{"formula": "[ZrF3(H2O)5]+ (solvent: water)", "case": "SAPR-8, S = 0", "xc": "B3LYP-D4/C-PCM with 12 explicit outer waters", "average first-shell Zr–F distance [Å]": 2.041, "mean Zr–O(aqua) distance [Å]": 2.304, "nHB donated to outer-shell waters": 10, "number of solute–outer water hydrogen bonds with the solute as acceptor": 3}
{"formula": "ZrF(OH)4(H2O)⁻ (aq)", "case": "octahedral coordination, spin singlet", "xc": "B3LYP-D4/C-PCM with 12 explicit outer waters", "average first-shell Zr–F distance [Å]": 2.060, "mean Zr–OH bond distance [Å]": 2.080, "mean Zr–O(aqua) distance [Å]": 2.314, "nHB donated to outer-shell waters": 5, "number of solute–outer water hydrogen bonds with the solute as acceptor": 7}